{"compound": "HfGe3O8", "space_group": "Pmmm", "method": "PBE", "volumetric mass density [g/cm^3]": 6.854, "average nearest-neighbor distance [Å]": 1.931, "a-axis length [Å]": 2.993, "b [Å]": 6.484, "cell parameter along the c axis [Å]": 6.546, "average Ge-site bond length (6 nearest neighbors) [Å]": 1.948}
{"compound": "thiospinel CoNi2S4", "system": "biaxially strained by +2.4% in the (001) plane", "method": "PBEsol", "volumetric mass density [g/cm^3]": 4.987, "average nearest-neighbor distance [Å]": 2.159, "min. Co–1NN distance [Å]": 2.124, "longest center-to-vertex distance in the Co coordination polyhedron [Å]": 2.124, "strain along the (001) plane normal [%]": -1.928}
{"compound": "cubic magnesium stannide", "method": "PBEsol", "volumetric mass density [g/cm^3]": 3.629, "average nearest-neighbor distance [Å]": 2.919, "a-axis length [Å]": 6.741, "average Sn-site bond length (8 nearest neighbors) [Å]": 2.919, "expt.": "density = 3.6 g/cm³ (antifluorite), a = 6.784 Å (antifluorite)"}
{"compound": "potassium thioantimonite", "space_group": "R3c", "method": "PBEsol", "volumetric mass density [g/cm^3]": 2.732, "average nearest-neighbor distance [Å]": 2.731, "a-axis length [Å]": 12.50, "cell parameter along the c axis [Å]": 9.035, "average K-site bond length (3 nearest neighbors) [Å]": 3.141}
{"compound": "Sm3InN", "space_group": "Pm-3m", "system": "[001] axis strained uniaxially by -0.75%", "method": "PBE", "volumetric mass density [g/cm^3]": 7.700, "average nearest-neighbor distance [Å]": 2.703, "min. In–1NN distance [Å]": 3.531, "longest center-to-vertex distance in the In coordination polyhedron [Å]": 3.547, "avg. transverse strain ε_T [%]": 0.160}
{"compound": "Rb4SrSe2F2", "space_group": "P4/mmm", "method": "PBE+D3(BJ)", "volumetric mass density [g/cm^3]": 2.804, "average nearest-neighbor distance [Å]": 2.886, "a-axis length [Å]": 4.879, "cell parameter along the c axis [Å]": 15.56, "average Rb-site bond length (2 nearest neighbors) [Å]": 2.630}
{"compound": "GaB3N2P2", "space_group": "Pmm2", "method": "rVV10", "volumetric mass density [g/cm^3]": 2.838, "average nearest-neighbor distance [Å]": 1.621, "a-axis length [Å]": 3.075, "b [Å]": 6.802, "cell parameter along the c axis [Å]": 5.374, "mean distance between the P site and its first-shell neighbors [Å]": 1.888}
{"compound": "IrCu", "space_group": "R-3m", "method": "PBEsol", "volumetric mass density [g/cm^3]": 16.38, "average nearest-neighbor distance [Å]": 2.610, "a-axis length [Å]": 2.665, "cell parameter along the c axis [Å]": 12.65, "average Ir-site bond length (12 nearest neighbors) [Å]": 2.638}